With r2SCAN+rVV10, we obtain for an N atom (bonded to 2 C and Zr; one of 3 alike) of intact adsorbed Zr(NMe2)4 on amorphous SiO2 surface at a coverage of 4.1 OH per nm² (θ = 0.69 nm⁻²) (remark: one small patch, and a learned potential made the glass; the surface is metastable, as it has a lower form; at best metastable, as a reacted form is lower) a shortest N–C bond length of 1.44 Å, a longest N–C bond of 1.45 Å, a N-Zr bond distance of 2.05 Å and a perpendicular height above the outermost heavy atom of the adsorbate-free substrate of 2.4 Å.